First-principles data

LAK on r²SCAN geometries gives an O atom (bonded to 1 In, 1 Ga and 1 Zn; 3.28 Å from the defect) at an O vacancy holding one H (charge +1; as H on metal; the missing O was bonded to 1 In, 2 Ga and 1 Zn; nearest metals Ga at 1.9 Å, Zn at 2.1 Å, In at 2.3 Å, Ga at 2.5 Å and Ga at 2.9 Å) in amorphous InGaZnO4 (remark: such values missed their lab check; a learned potential made the glass; the sign means little, as η is near 1) a ¹⁷O quadrupolar coupling constant C_Q of -4.30 MHz.
HSE06 on r²SCAN geometries gives an O atom (bonded to 3 Ga; 2.92 Å from the defect) at interstitial H (charge -1; as a hydroxyl; nearest metals Ga at 2.5 Å, Zn at 2.5 Å, Ga at 2.6 Å, In at 3.0 Å and Zn at 3.4 Å) in amorphous 1:3:2 indium-gallium-zinc oxide (remark: such values missed their lab check; a learned potential made the glass; metals trap two of the electrons, and in HSE06 such forms are almost never as stable as charge +1) a ¹⁷O quadrupolar coupling constant C_Q of 5.55 MHz.
LAK on r²SCAN geometries predicts that an O atom (bonded to 1 In, 1 Ga and 2 Zn; 3.02 Å from the defect) at an O vacancy holding one H (charge +1; as H on metal; the missing O was bonded to 1 Ga and 2 Zn; nearest metals Ga at 1.8 Å, Zn at 2.0 Å, Zn at 2.3 Å, Zn at 2.9 Å and Zn at 3.2 Å) in amorphous 5:1:3 indium-gallium-zinc oxide (remark: such values missed their lab check; a learned potential made the glass) has a ¹⁷O quadrupolar coupling constant C_Q of -1.82 MHz.
HSE06 on r²SCAN geometries gives an O atom (bonded to 2 In and 2 Zn; 2.75 Å from the defect) at an O vacancy (charge +2; the missing O was bonded to 2 In and 1 Zn; nearest metals In at 2.3 Å, Zn at 2.3 Å, In at 2.7 Å, Zn at 2.8 Å and Zn at 2.9 Å) in amorphous ternary oxide containing indium and zinc in a mole ratio of 1 to 3 (remark: such values missed their lab check; a learned potential made the glass) a ¹⁷O quadrupolar coupling constant C_Q of -2.06 MHz.
HSE06 on r²SCAN geometries predicts that an O atom (bonded to 1 In, 1 Ga and 2 Zn; 3.32 Å from the defect) at an O vacancy (charge +2; the missing O was bonded to 1 In, 1 Ga and 1 Zn; nearest metals Zn at 2.0 Å, Ga at 2.5 Å, In at 2.5 Å, Zn at 3.2 Å and Ga at 3.6 Å) in amorphous 4:2:3 indium-gallium-zinc oxide (remark: such values missed their lab check; a learned potential made the glass) has a ¹⁷O quadrupolar coupling constant C_Q of 3.61 MHz.
LAK on r²SCAN geometries predicts that an O atom (bonded to 2 In and 1 Zn; to 2 In and 2 Zn without the defect; 1.64 Å from the defect) at interstitial H (charge -1; as a hydroxyl; nearest metals In at 2.5 Å, In at 2.6 Å, Zn at 2.6 Å, Zn at 2.8 Å and In at 2.9 Å) in amorphous 1:1:2 indium-gallium-zinc oxide (remark: such values missed their lab check; a learned potential made the glass; metals trap two of the electrons, and in HSE06 such forms are almost never as stable as charge +1) has a ¹⁷O quadrupolar coupling constant C_Q of -3.16 MHz.
HSE06 on r²SCAN geometries predicts that an O atom (bonded to 1 In and 3 Zn; 2.80 Å from the defect) at an O vacancy holding two H (charge 0; as two H on metals; the missing O was bonded to 4 Zn; nearest metals Zn at 1.9 Å, Zn at 2.0 Å, Zn at 2.1 Å, Zn at 2.1 Å and Zn at 3.7 Å) in amorphous 1:1:4 indium-gallium-zinc oxide (remark: such values missed their lab check; a learned potential made the glass; includes a lasting rearrangement of the glass) has a ¹⁷O quadrupolar coupling constant C_Q of -1.54 MHz.
LAK on r²SCAN geometries predicts that an O atom (bonded to 2 In, 1 Ga and 1 Zn; 2.45 Å from the defect) at interstitial H (charge -1; as H on metal; nearest metals Ga at 1.8 Å, In at 2.0 Å, In at 2.7 Å, In at 3.0 Å and Ga at 3.0 Å) in amorphous In-Ga-Zn oxide (In:Ga:Zn = 2:2:1) (remark: such values missed their lab check; a learned potential made the glass; usually not the lowest form at this charge; the sign means little, as η is near 1) has a ¹⁷O quadrupolar coupling constant C_Q of -1.44 MHz.